DFT results

At the PBE+D3(BJ) level, BiSbS3 (R3m) shows a unit-cell parameter a of 3.944 Å, a c lattice constant of 27.25 Å, a ρ of 5.794 g/cc, a nearest-neighbor distance averaged over all atoms of 2.734 Å, a shortest S–neighbor distance in the first coordination shell of 2.672 Å and a distance from sulfur to the furthest atom in its first coordination sphere of 2.951 Å.

At the PBEsol level, SrLaFe2O6 (P4/mmm) (no spin) shows a unit-cell parameter a of 3.771 Å, a ρ of 6.762 g/cc and a nearest-neighbor distance averaged over all atoms of 2.022 Å.

According to PET-OMat-S (machine-learned potential), FePt2Ni (P4/mmm) has a volume of 13.2 Å3/atom.

At the PBEsol level, LiRhAl2 (Fm-3m) (-1% biaxial strain in the (001) plane) shows a ρ of 5.113 g/cc, a nearest-neighbor distance averaged over all atoms of 2.585 Å, a shortest Rh–neighbor distance in the first coordination shell of 2.585 Å, a distance from rhodium to the furthest atom in its first coordination sphere of 2.585 Å and an out-of-plane strain normal to (001) of 1.389 %.